Simulation summary

* AgAl in No. 198: r2SCAN magnetic moment 0.00 μB/atom